DFT results

| formula | space group | system | theory | remark | result |
|---|---|---|---|---|---|
| Ba3N2OZn | P4/mmm, No. 123 | C at the N position (C_N) | r²SCAN with HSE06 band edges | - | classical hole capture barrier (q = -1) 0.11 eV |
| Bi6O12Se | R-3, No. 148 | native O interstitial (O_i) | r²SCAN with HSE06 band edges | - | classical activation energy for non-radiative electron capture by a centre of charge 0 0.30 eV |
| CdGeN2 (cadmium germanium nitride) | I-42d, No. 122 | native N interstitial (N_i) | r²SCAN with HSE06 band edges | further charges may be stable | classical hole capture barrier (q = +1) 0.12 eV |
| BiO3Y | Pnma, No. 62 | Fe at the Y position (Fe_Y) | r²SCAN with HSE06 band edges | further charges may be stable | classical hole capture barrier (q = -1) 0.47 eV |
| T-yttrium niobate | - | F at the O position (F_O) | r²SCAN with HSE06 band edges | - | classical hole capture barrier (q = 0) 2.82 eV |
| BaTi2O5 | Pnma | Nb on Ti's site, site 4c at 0.27 0.25 0.9 | r²SCAN with HSE06 band edges | - | classical hole capture barrier (q = 0) 3.24 eV |
| Bi2Mo3O12 | P21/c | Mn on Mo's site, site 4e at 0.26 0.13 0.8 | r²SCAN with HSE06 band edges | - | classical activation energy for non-radiative electron capture by a centre of charge 0 0.38 eV |
| wurtsalt ZnZrN2 | P3m1 | N on Zn's site | r²SCAN with HSE06 band edges | - | classical hole capture barrier (q = +2) 0.04 eV |
| Zn3O(SO4)2 (zinc oxysulfate) | P21/m, No. 11 | N at the O position (N_O), crystallographic site 2e, x/a = 0.13, y/b = 0.25, z/c = 0.01 | r²SCAN with HSE06 band edges | - | classical activation energy for non-radiative electron capture by a centre of charge 0 1.54 eV |
| Bi3O6Sc | R-3, No. 148 | Bi-on-Sc antisite (Bi_Sc), at (0, 0, 0), Wyckoff 3a | r²SCAN with HSE06 band edges | further charges may be stable | classical activation energy for non-radiative electron capture by a centre of charge +2 0.19 eV; emission maximum assuming radiative electron capture by a center of charge +2 0.91 eV |
| Nb2O5 | P1 | O vacancy, site 1a at 0.86 0.31 0.41 | r²SCAN with HSE06 band edges | further charges may be stable | classical hole capture barrier (q = +1) 0.60 eV |
| DyNbO4 (dysprosium niobate) | I41/a, No. 88 | F at the O position (F_O) | r²SCAN with HSE06 band edges | further charges may be stable | classical hole capture barrier (q = 0) 2.83 eV |
| β-bismuth niobate | - | Sn at the Bi position (Sn_Bi), 2i position, fractional coordinates 0.22, 0.17, 0.13 | r²SCAN with HSE06 band edges | - | classical hole capture barrier (q = -1) 0.32 eV |
| BBa2FN2 | Pnma, No. 62 | F-on-N antisite (F_N), on the 4c site with fractional coordinates (0.31, 0.25, 0.74) | r²SCAN with HSE06 band edges | - | classical activation energy for non-radiative electron capture by a centre of charge +2 0.04 eV |
| SrGa2O4 (strontium gallate) | P21/c, No. 14 | Ga-on-Sr antisite (Ga_Sr), crystallographic site 4e, x/a = 0.22, y/b = 0.61, z/c = 0.23 | r²SCAN with HSE06 band edges | - | classical hole capture barrier (q = 0) 0.25 eV |
| CaO4Zn3 | Cm, No. 8 | Ni at the Zn position (Ni_Zn), at (0.24, 0, 0.89), Wyckoff 2a | r²SCAN with HSE06 band edges | further charges may be stable | classical hole capture barrier (q = 0) 0.34 eV |